At the rVV10 level, zirconium disulphide in C2/m, #12 shows a highest zone-centre vibration of the computed cell of 332.6 cm⁻¹. At the PET-OMat-S (machine-learned potential) level, SrPdMnSiGe in C2 shows a highest zone-centre vibration of the computed cell of 350.9 cm⁻¹ and an energy of mixing from SrPdMnGe2 and SrPdMnSi2 in the I-4m2 structure of 1.165 meV/atom.